Task: estimate the DFT (r2SCAN) result for monoclinic Ag₅Sr₄Zn₂ (No. 10).
Answer: reflectivity (450 nm) 61 %, reflectivity (550 nm) 68 %, reflectivity (633 nm) 67 % and reflectivity (650 nm) 67 %

Task: estimate the DFT (r2SCAN) result for rhombohedral Hf₃Ir₄Mg (No. 166).
Answer: reflectivity (450 nm) 36 %, reflectivity (550 nm) 40 %, reflectivity (633 nm) 47 % and reflectivity (650 nm) 48 %

Q: What does DFT (r2SCAN) give for tetragonal P₄Ta₅ (No. 87)?
A: The reflectivity (450 nm) is 43 %, the reflectivity (550 nm) is 47 %, the reflectivity (633 nm) is 50 % and the reflectivity (650 nm) is 50 %.

Task: estimate the DFT (r2SCAN) result for cubic BaGeNi (No. 198).
Answer: reflectivity (450 nm) 45 %, reflectivity (550 nm) 54 %, reflectivity (633 nm) 55 % and reflectivity (650 nm) 53 %

Q: What does DFT (r2SCAN) give for rhombohedral Al₁₂CaNi₆ (No. 166)?
A: The reflectivity (450 nm) is 57 %, the reflectivity (550 nm) is 60 %, the reflectivity (633 nm) is 61 % and the reflectivity (650 nm) is 61 %.

Task: estimate the r2SCAN+rVV10 result for Cs4RbCa3Br12 (Im-3m).
Answer: reflectivity (450 nm) 7 %, reflectivity (550 nm) 6 %, reflectivity (633 nm) 6 % and reflectivity (650 nm) 6 %

Task: estimate the DFT (r2SCAN) result for monoclinic Ag₆F₅S (No. 12).
Answer: reflectivity (450 nm) 13 %, reflectivity (550 nm) 15 %, reflectivity (633 nm) 16 % and reflectivity (650 nm) 16 %

Q: What does DFT (r2SCAN) give for hexagonal N₂SSc₄Zn (No. 187)?
A: The reflectivity (450 nm) is 30 %, the reflectivity (550 nm) is 29 %, the reflectivity (633 nm) is 33 % and the reflectivity (650 nm) is 34 %.

Task: estimate the r2SCAN+rVV10 result for monoclinic IrPtS₄ (No. 12).
Answer: reflectivity (450 nm) 42 %, reflectivity (550 nm) 39 %, reflectivity (633 nm) 34 % and reflectivity (650 nm) 34 %

Task: estimate the DFT (r2SCAN) result for monoclinic Mo₂Nb₂W₃ (No. 12).
Answer: reflectivity (450 nm) 57 %, reflectivity (550 nm) 56 %, reflectivity (633 nm) 59 % and reflectivity (650 nm) 60 %

Task: estimate the DFT (r2SCAN) result for Y11Zn4Al9 (Cmmm).
Answer: reflectivity (450 nm) 55 %, reflectivity (550 nm) 54 %, reflectivity (633 nm) 57 % and reflectivity (650 nm) 56 %

Task: estimate the DFT (r2SCAN) result for monoclinic In₂Mg₅Sn₂ (No. 12).
Answer: reflectivity (450 nm) 75 %, reflectivity (550 nm) 73 %, reflectivity (633 nm) 71 % and reflectivity (650 nm) 71 %

Task: estimate the DFT (r2SCAN) result for tetragonal NS₃Y₄ (No. 139).
Answer: reflectivity (450 nm) 7 %, reflectivity (550 nm) 55 %, reflectivity (633 nm) 77 % and reflectivity (650 nm) 79 %

Task: estimate the DFT (r2SCAN) result for tetragonal La₂P₃Pt₆ (No. 141).
Answer: reflectivity (450 nm) 41 %, reflectivity (550 nm) 43 %, reflectivity (633 nm) 49 % and reflectivity (650 nm) 50 %

Task: estimate the r2SCAN+rVV10 result for tetragonal CNiSr (No. 129).
Answer: reflectivity (450 nm) 38 %, reflectivity (550 nm) 43 %, reflectivity (633 nm) 60 % and reflectivity (650 nm) 61 %

Task: estimate the DFT (r2SCAN) result for Ca2RuPdSn4 (Amm2).
Answer: reflectivity (450 nm) 48 %, reflectivity (550 nm) 47 %, reflectivity (633 nm) 46 % and reflectivity (650 nm) 47 %

Task: estimate the DFT (r2SCAN) result for tetragonal Ca₅InPd₂ (No. 140).
Answer: reflectivity (450 nm) 58 %, reflectivity (550 nm) 60 %, reflectivity (633 nm) 65 % and reflectivity (650 nm) 66 %

Q: What does DFT (r2SCAN) give for cubic Pb₃Th (No. 221)?
A: The reflectivity (450 nm) is 68 %, the reflectivity (550 nm) is 65 %, the reflectivity (633 nm) is 69 % and the reflectivity (650 nm) is 69 %.

Task: estimate the DFT (r2SCAN) result for YSn (Pnma).
Answer: reflectivity (450 nm) 46 %, reflectivity (550 nm) 45 %, reflectivity (633 nm) 45 % and reflectivity (650 nm) 45 %

Q: What does DFT (r2SCAN) give for La2Ni6AlSi (C2/m)?
A: The reflectivity (450 nm) is 50 %, the reflectivity (550 nm) is 58 %, the reflectivity (633 nm) is 64 % and the reflectivity (650 nm) is 65 %.

Task: estimate the DFT (r2SCAN) result for Zr6NiSi2 (P-62m).
Answer: reflectivity (450 nm) 47 %, reflectivity (550 nm) 55 %, reflectivity (633 nm) 51 % and reflectivity (650 nm) 53 %

Task: estimate the r2SCAN+rVV10 result for rhombohedral BiIn₂Te (No. 166).
Answer: reflectivity (450 nm) 59 %, reflectivity (550 nm) 71 %, reflectivity (633 nm) 64 % and reflectivity (650 nm) 63 %

Q: What does DFT (r2SCAN) give for ZrTi2C2 (R-3m)?
A: The reflectivity (450 nm) is 41 %, the reflectivity (550 nm) is 43 %, the reflectivity (633 nm) is 44 % and the reflectivity (650 nm) is 44 %.

Task: estimate the r2SCAN+rVV10 result for monoclinic BiSb₂ (No. 12).
Answer: reflectivity (450 nm) 59 %, reflectivity (550 nm) 54 %, reflectivity (633 nm) 54 % and reflectivity (650 nm) 53 %